Simulation summary

Calculations on gaseous H2NO (name: aminoxyl radical) with ωB97X-D3(BJ) yield a ZPE correction of 0.728 eV. Calculations on gaseous MoClBr4 (name: tetrabromochloromolybdenum) with ωB97X-D3(BJ) yield a ZPE correction of 0.146 eV, a lowest harmonic vibrational frequency of 9 cm^-1 and a max. harmonic vib. freq. of 486 cm^-1.